First-principles data

DFT-r2SCAN gives neutral nickel on the zirconium site in NiFeZrSi2 (I-4m2, No. 119) (simulation box of 25 atoms) an average outward displacement of the defect's nearest neighbors of -0.010 angstrom and a maximum atomic displacement in the host lattice of 0.037 angstrom.
DFT-r2SCAN predicts that neutral platinum on the germanium site (site 1 of 3) in Pt4Ti4Ge3Si (Cm, No. 8) (simulation box of 36 atoms) has an average outward displacement of the defect's nearest neighbors of 0.119 angstrom and a maximum atomic displacement in the host lattice of 0.142 angstrom.